First-principles data

Task: estimate the vdW-DF3-opt1 result for the (100) surface plane of Zr8Cu in I4/mmm (18.9 Å thick film) (remark: doubtful: it includes the strain energy of another functional's geometry).
Answer: γ_surf 1.9 J/m2

Q: What does PBEsol give for the (10-10) surface plane of WCo in R-3m (4.6 Å thick film)?
A: The γ_surf is 2.8 J/m2.

Q: What does PBEsol give for the (11-20) surface of LaCuS2 in P3m1 (12.1 Å film)?
A: The γ_surf is 0.5 J/m2.

Q: What does HSE06 give for the (010) surface plane of AuAg4In in Cmmm (12.5 Å thick film) (remark: doubtful: it includes the strain energy of another functional's geometry)?
A: The γ_surf is 0.9 J/m2.

Q: What does r2SCAN+D3(BJ)-ATM give for the (010) surface plane of AgGaS2 in Pna21 (11.9 Å thick film)?
A: The γ_surf is 0.5 J/m2.

Q: What does PBEsol give for the (100) surface plane of LaScTiIr2 in I-4m2 (8.5 Å thick film)?
A: The γ_surf is 1.5 J/m2.

Task: estimate the PBEsol result for the (010) surface plane of Na3BiO4 in P2/c (13.4 Å thick film).
Answer: γ_surf 0.6 J/m2

Task: estimate the PET-MAD-S 1.6 (machine-learned potential) result for the (100) surface plane of CrB-type ScGa (15.8 Å thick film).
Answer: γ_surf 1.7 J/m2

Task: estimate the LDA result for the (100) surface plane of PdAu4In in C2/m (17.4 Å thick film) (remark: doubtful: it includes the strain energy of another functional's geometry).
Answer: γ_surf 1.6 J/m2

Q: What does r2SCAN+D3(BJ)+SOC give for the (010) surface plane of Ge2Si5C in Cm (7.3 Å thick film) (remark: doubtful: it includes the strain energy of another functional's geometry)?
A: The γ_surf is 1.2 J/m2.

Task: estimate the PET-OMat-S (machine-learned potential) result for the (110) surface plane of Ti2Ru5Al3 in P2/m (5.5 Å thick film).
Answer: γ_surf 2.6 J/m2

Task: estimate the PBEsol result for the (110) surface plane of Ba2CaRuO6 in Fm-3m (5.9 Å thick film) (remark: not the ground state).
Answer: γ_surf 0.9 J/m2

Task: estimate the SevenNet-0 (machine-learned potential) result for the (11-20) surface of BaAgF6 in R-3m (7.5 Å film).
Answer: γ_surf 0.1 J/m2

Task: estimate the vdW-DF2 result for the (11-20) surface plane of Ga3B2P3Sb2 in R3m (7.5 Å thick film) (remark: doubtful: it includes the strain energy of another functional's geometry).
Answer: γ_surf 0.2 J/m2

Q: What does r²SCAN give for the (10-10) surface of NaLi2LaP2 in P-3m1 (11.1 Å film)?
A: The γ_surf is 1.2 J/m2.

Q: What does PBEsol give for the (10-10) surface plane of AuCoS2 in R-3m (9.6 Å thick film)?
A: The γ_surf is 1.1 J/m2.